First-principles data

[DFT (r2SCAN)] MoLuO4 (P-1), window: 120 400: scattering efficiency S of the strongest band at Raman shifts from 120 to 400 cm⁻¹ = 451.9 10⁻⁹ per cm and steradian, differential Raman cross-section per unit volume summed over all non-LO lines between 120 and 400 cm⁻¹ = 2341.6 10⁻⁹ per cm and steradian, peak area of the strongest Raman mode in the 120–400 cm⁻¹ region normalized to the area of the entire spectrum = 10 %, maximum phonon frequency ω_max at the Gamma point (no NAC) = 834 cm-1